Computed values

With r²SCAN, we obtain for charge-compensated Sc-doped tetragonal Hf0.75Zr0.25O2 (P42/nmc) with Sc on 12.5% of cation sites and vacancies on 3.12% of O sites (stress-free, one quasi-random Hf21Zr7Sc4O62 cell) (remark: not checked against measurements) a shortest axis of the pseudocubic unit cell of 5.075 Å, an intermediate axis length of the pseudocubic unit cell of 5.078 Å and a longest edge of the pseudocubic cell of 5.152 Å.